Calculated properties

When Fe on Ti's site in Ti2AlC (space group P63/mmc) is calculated with optB86b-vdW on r2SCAN geometries, the magnetic moment of Fe is 1.28 μB.

We ran PBEsol on r2SCAN geometries on the point defect Fe_{Ni} in orthorhombic Ni2Si (space group Pnma) (lowest-energy inequivalent site) and found that its magnetic moment of Fe is 0.95 μB.

When the point defect Fe_{Rh} in orthorhombic RhSi (space group Pnma) is calculated with PBEsol on r2SCAN geometries, the magnetic moment of Fe is 1.05 μB.

We ran DFT-r2SCAN on Fe diffusing by the vacancy mechanism in cubic HfC (space group Fm-3m) (occupying the C lattice site, associated with a missing C atom) and found that its magnetic moment of Fe (in the lowest state) is 2.35 μB, its relaxation volume (in the lowest state) is 12.2 Å³, its shortest Fe-Hf distance (in the lowest state) is 2.45 Å and its shortest Fe-C distance (in the lowest state) is 3.19 Å.